Simulation summary

Calculations on Ba2YOsO6 in Fm-3m with DFT (PBE) yield a volume of 14.9 Å³/atom.